La₅Ag₄Sn (1 1 0) surface (P4/mmm), 10.5 Å film / HSE06 / calculated bandgap 0.00 eV
Sr2SnS3 (C2/c), (001) surface, 11.9 Å film / PBEsol / electron affinity (EA) 1.78 eV